Computed values

calcium bismuth oxide (Ca₄Bi₂O₉) [No. 155] / r²SCAN / shear modulus of elasticity 42 GPa / modulus of elasticity 110 GPa
Ta2Cr3Ge [P63/mmc] / r²SCAN / shear modulus of elasticity 137 GPa / modulus of elasticity 346 GPa